Formula & Case & Theory & Remark & log10 of the bimolecular rate constant in cm³/(molecule·s) at 100 °C (high-pressure limit) & log10 of the bimolecular rate constant in cm³/(molecule·s) at 200 °C (high-pressure limit) & log10 of the bimolecular rate constant in cm³/(molecule·s) at 300 °C (high-pressure limit) & log10 of the bimolecular rate constant in cm³/(molecule·s) at 400 °C (high-pressure limit) \\
\hline
the gas-phase ligand exchange WOCl4 + SiH(CH3)3 → WH(O)Cl3 + SiCl(CH3)3 & - & transition-state theory with Eckart tunneling on PBE0-D3(BJ)//ωB97X-D3(BJ) & not checked against measurements & -21.6 & -20.2 & -19.3 & -18.6 \\
ligand redistribution AlH(CH3)2(g) + Si2H6(g) → AlH2(CH3)(g) + CH3SiH2SiH3(g) & - & transition-state theory with Eckart tunneling on r2SCAN-D4//ωB97X-D3(BJ) & not checked against measurements & -26.1 & -23.7 & -22.1 & -21.0 \\
gas-phase addition reaction of MoOF4 with N2H4 giving Mo(NH2NH)(OH)F4 & - & transition-state theory with Eckart tunneling on ωB97M-V//ωB97X-D3(BJ) & not checked against measurements; may be far slower at low pressure & -23.9 & -22.2 & -21.0 & -20.1 \\
reaction of WOF4 with N2H4 to form WO(NH2NH)F3 and HF in the gas phase & - & transition-state theory with Eckart tunneling on CCSD(T)//ωB97X-D3(BJ) & the same calculation in ωB97M-V missed its lab check on rates; its basis overbinds saddles with such heavy atoms, so the barrier is probably too low & -15.5 & -15.3 & -15.2 & -15.0 \\
the gas-phase reaction HCl + SiH(NH2)3 → H2 + SiCl(NH2)3 & second reactant: a molecular model of a hydride on nitride; surface modeled: silicon nitride & transition-state theory with Eckart tunneling on r2SCAN-D4//ωB97X-D3(BJ) & not checked against measurements & -23.6 & -21.4 & -20.0 & -19.0 \\
the gas-phase abstraction Co(tmeda)Cl2 + SiH3 → Co(tmeda)Cl + SiH3Cl & tmeda: tetramethylethylenediamine & transition-state theory with Eckart tunneling on r2SCAN-D4//ωB97X-D3(BJ) & not checked against measurements; in ωB97M-V at 300 °C it's limited by collisions, so only an upper bound; overstated, as the saddle lies below the reactants & -9.4 & -9.3 & -9.3 & -9.3 \\
gas-phase addition reaction of MoO2Cl2 with HCl giving MoO(OH)Cl3 & - & transition-state theory with Eckart tunneling on PW6B95-D3(BJ)//ωB97X-D3(BJ) & not checked against measurements; part of the path wasn't followed, so the barrier may be higher; may be far slower at low pressure & -22.2 & -20.3 & -19.1 & -18.2 \\
reaction of Ir(CH2CHCH2)(CO)3 with CH3OH to form Ir(CH3O)(CO)3 and CH3CHCH2 in the gas phase & - & transition-state theory with Eckart tunneling on ωB97M-V//ωB97X-D3(BJ) & this method missed its lab check on rates & -26.4 & -24.0 & -22.4 & -21.2 \\
the gas-phase oxidative addition Ir(acac)(CO)2 + SiH2Cl2 → IrH(SiHCl2)(acac)(CO)2 & acac: acetylacetonate & transition-state theory with Eckart tunneling on PBE0-D3(BJ)//ωB97X-D3(BJ) & the same calculation in ωB97M-V missed its lab check on rates; may be far slower at low pressure & -21.2 & -20.0 & -19.1 & -18.5 \\
gas-phase abstraction Ir(MeCp)(cod) + OH → Ir(cyclo[C(CH2)CHCHCHCH])(cod) + H2O & cod: 1,5-cyclooctadiene & transition-state theory with Eckart tunneling on ωB97M-V//ωB97X-D3(BJ) & not checked against measurements; overstated, as the saddle lies below the reactants & -12.2 & -12.5 & -12.7 & -12.8 \\
the gas-phase protolysis BCl3 + HCOOH → BCl2OCHO + HCl & - & transition-state theory with Eckart tunneling on PBE0-D3(BJ)//ωB97X-D3(BJ) & the same calculation in ωB97M-V missed its lab check on rates; overstated, as the saddle lies below the reactants & -13.0 & -13.3 & -13.4 & -13.5 \\
gas-phase protolysis RhCp(CO)2 + N2H4 → Rh(NH2NH)(CO)2 + CpH & - & transition-state theory with Eckart tunneling on ωB97M-V//ωB97X-D3(BJ) & this method missed its lab check on rates & -32.7 & -28.9 & -26.3 & -24.5 \\